TaWMo (Fmm2), (100) surface, 7.9 Å film / revPBE (remark: doubtful: it includes the strain energy of another functional's geometry) / surface energy per unit area: 3.50 J/m2
Heusler LuCu2In(1 1 0), 4.6 Å thick film / PBE / surface energy per unit area: 1.18 J/m2
cubic V2HfSi(1 1 0) (Fm-3m, #225), 6.5 Å thick film / PBEsol (remark: doubtful) / surface energy per unit area: 2.15 J/m2
monoclinic IrPtSi2(0 1 0) (P2_1/m, #11), 7.1 Å thick film / SCAN (remark: doubtful: it includes the strain energy of another functional's geometry) / surface energy per unit area: 2.15 J/m2
α-quartz silicon dioxide(0001) (P3_221, #154), 5.5 Å thick film / non-SCC DFTB (tight binding) / surface energy per unit area: 1.60 J/m2 [measured: SiO2 (quartz, P3121): mean surface energy 0.78 J/m² (powder)]
TaMoN2 (P-3m1), (10-10) surface, 5.0 Å film / PET-MAD-S 1.6 (machine-learned potential) / surface energy per unit area: 1.99 J/m2
Ag (Fm-3m), (111) surface, 9.6 Å film / SCC-DFTB (tight binding) / surface energy per unit area: 1.05 J/m2 [measured: Ag (Fm-3m): mean surface energy 1.14 J/m² (crystal-vapor)]
orthorhombic chromium monoboride(0 0 1), 8.7 Å thick film / PBEsol / surface energy per unit area: 4.29 J/m2
Mg5In (P-62m), (10-10) surface, 19.2 Å film / PET-OMat-S (machine-learned potential) / surface energy per unit area: 0.66 J/m2
fcc cobalt(1 1 1), 8.0 Å thick film / MACE-MPA-0 (machine-learned potential) / surface energy per unit area: 2.27 J/m2 [measured: Co (Fm-3m): mean surface energy 1.95 J/m² (solid at melting point)]
monoclinic calcium metavanadate(0 1 0) (C2/m, #12), 5.5 Å thick film / PBE / surface energy per unit area: 0.30 J/m2
rhombohedral ScZnAlO4(11-20) (R3m, #160), 8.0 Å thick film / revPBE (remark: doubtful: it includes the strain energy of another functional's geometry) / surface energy per unit area: 1.10 J/m2